Crystal  Space group  System  Theory  Remark  Result  lab value
Ti$_{2}$O$_{3}$(TeO$_{3}$)  P2$_{1}$/c  -  r²SCAN+rVV10  -  shear modulus 38 GPa; Young's modulus 94 GPa  -
CaGa$_{2}$Ge$_{2}$As$_{2}$  R$\bar{3}$m  -  r²SCAN+rVV10  -  energy above competing phases -5 meV/atom  -
Sc3AgO  Pm-3m  -  r2SCAN meta-GGA  -  density 5.08 g/cm³; energy above competing phases 38 meV/atom; cohesive energy 5.00 eV/atom; states at Fermi level 0.75 per eV per atom  -
GdFeNi$_{2}$  P6$_{3}$/mmc  -  r2SCAN meta-GGA  -  largest atomic moment 7.28 μB; magnetisation 0.77 T; size of the spin polarisation at Fermi level 33 %; lead of parallel spins over the best other order -45 meV per magnetic atom  -
SiP$_{4}$SeCl$_{2}$  P2$_{1}$/c  -  r2SCAN meta-GGA  -  electronic permittivity by r2SCAN 5.62  -
CdBe5Se6  P31m  carriers: holes  PBEsol, with the gap widened to HSE06's  -  electronic permittivity with the gap widened to HSE06's 5.7; static permittivity with the gap widened to HSE06's 7.9  -
Mn$_{4}$B$_{4}$H  Pmm2  -  r2SCAN meta-GGA  the magnetic order is undecided  magnetic moment 1.01 μB/atom  -
TaVMn$_{2}$  Fm$\bar{3}$m  -  r2SCAN meta-GGA  -  mean ε2 of the transitions between bands from 800 to 2500 nm 29.4; mean absorption of a small sphere in water from 700 to 1350 nm 2.0 μm² per μm³; mean absorption of a small sphere in water from 400 to 700 nm 7.8 μm² per μm³  -
chalcopyrite CuAlS$_{2}$  I$\bar{4}$2d  bands: hse06, direction: fastest, kelvin: 300, field: 100, length: 50  ensemble Monte Carlo (on r²SCAN's valleys corrected by HSE06)  -  electron mobility along the field by Monte Carlo 560 cm²/(V s)  -
ordered Mg$_{0.5}$Zn$_{0.5}$Ru  I4/mmm  -  r2SCAN meta-GGA  -  density 8.22 g/cm³; energy above competing phases 256 meV/atom; cohesive energy 3.83 eV/atom; states at Fermi level 0.54 per eV per atom  -
K$_{2}$SnNb$_{3}$O$_{9}$  P3m1  -  r²SCAN, from the Fermi surface  -  mean plasma frequency 3.11 eV  -
Mg$_{6}$Ni$_{3}$Mn$_{2}$O$_{12}$  C2  -  r²SCAN+U  -  largest atomic moment 3.37 μB; magnetisation 0.31 T; lead of parallel spins over the best other order -53 meV per magnetic atom  -
VBO$_{4}$  I$\bar{4}$  temperature: 300  Boltzmann equation in r²SCAN+U  -  mean width of the phonons, as a share of their frequency, at 300 K by the Boltzmann equation in r2SCAN+U 10.46 %  -
Sc$_{2}$Hf$_{4}$C$_{7}$  I4/mmm  -  anisotropic Eliashberg theory in r²SCAN  -  superconducting temperature by anisotropic Eliashberg theory in r2SCAN 0.6 K  -
B$_{2}$AsP  Pna2$_{1}$  -  r2SCAN meta-GGA  -  density 4.19 g/cm³; energy above competing phases 30 meV/atom; cohesive energy 4.92 eV/atom  -
Ru3RhSb9Te3  R3  -  r2SCAN meta-GGA  -  formation energy -0.34 eV/atom  -
Cu$_{2}$Se  P4$_{3}$2$_{1}$2  -  r²SCAN+rVV10  -  formation energy -0.09 eV/atom  Cu2Se (α): formation enthalpy = -59.3 kJ/mol, or -0.205 eV/atom (298.15 K, direct synthesis calorimetry)
ordered Mg$_{0.5}$Zn$_{0.5}$F$_{2}$  Cmmm  temperature: 300, mass of: Zn, mass: 24.3  Boltzmann equation in r²SCAN, with Zn's mass set to 24.3  -  mean lattice thermal conductivity at 300 K by the Boltzmann equation in r2SCAN, with one element's mass changed 14.25 W/(m K); lattice thermal conductivity in its best direction at 300 K by the Boltzmann equation in r2SCAN, with one element's mass changed 18.96 W/(m K); lattice thermal conductivity in its worst direction at 300 K by the Boltzmann equation in r2SCAN, with one element's mass changed 11.63 W/(m K); ratio of the best direction's lattice thermal conductivity to the worst's at 300 K by the Boltzmann equation in r2SCAN, with one element's mass changed 1.63; mean lattice thermal conductivity with one isotope of each element at 300 K by the Boltzmann equation in r2SCAN, with one element's mass changed 14.37 W/(m K); mean width of the phonons, as a share of their frequency, at 300 K by the Boltzmann equation in r2SCAN, with one element's mass changed 1.90 %  -
In$_{16}$O$_{17}$  Amm2  -  HSE06 hybrid DFT  -  computed band gap 1.10 eV  -
TaBO$_{4}$  I4$_{1}$/amd  temperature: 300  r2SCAN meta-GGA  -  lattice thermal conductivity in its best direction at 300 K by the Boltzmann equation in r2SCAN 52.00 W/(m K); mean lattice thermal conductivity with one isotope of each element at 300 K by the Boltzmann equation in r2SCAN 46.25 W/(m K); share of the heat-carrying phonons' scattering that is by four-phonon collisions at 300 K by the Boltzmann equation in r2SCAN 2.3 %; free path beyond which half of the heat is carried at 300 K by the Boltzmann equation in r2SCAN 189.0 nm; lattice thermal conductivity along a at 300 K by the Boltzmann equation in r2SCAN 43.14 W/(m K); lattice thermal conductivity along b at 300 K by the Boltzmann equation in r2SCAN 43.14 W/(m K)  -
LiMnF$_{3}$  R3c  -  r²SCAN+U, at 0 K, by one route  -  spontaneous polarisation 40.1 μC/cm²  -
chalcopyrite MgSiP2  I-42d  (103) surface  r²SCAN+rVV10  -  surface energy 1.14 J/m2  -
Hf$_{2}$Al$_{3}$  Fdd2  (100) slab  r2SCAN meta-GGA  -  work function 3.95 eV  -
Be$_{2}$Si$_{3}$CN$_{4}$  I$\bar{4}$m2  -  HSE06 hybrid DFT  -  magnetic moment 0.00 μB/atom  -